vdW-DF2 predicts that AgNO₃ [R-3c] (remark: without LO-TO splitting) has an ω_max(Γ) of 1137 1/cm.